According to r2SCAN+rVV10, AlN, layered hexagonal, buckling suppressed by constraint, cation-site dopants Zn (16.7%) and Hf (16.7%) (wz (0001) in-plane lattice, ε<sub>∥</sub> = -2%, 1 SQS, Al<sub>32</sub>Zn<sub>8</sub>Hf<sub>8</sub>N<sub>48</sub>) has an average Bader charge per Al atom of 2.51 e, an average Bader charge per Zn atom of 1.09 e, an average Bader charge per Hf atom of 2.32 e and an average Bader charge per N atom of -2.25 e. According to r2SCAN+rVV10, sphalerite-type AlN with Be and Ti occupying 25% and 25% of the cation sublattice, respectively (0 GPa, Al<sub>24</sub>Be<sub>12</sub>Ti<sub>12</sub>N<sub>48</sub> quasirandom supercell, single configuration) has an average Bader charge per Al atom of 2.49 e, an average Bader charge per Ti atom of 2.01 e, an average Bader charge per Be atom of 1.73 e and an average Bader charge per N atom of -2.18 e.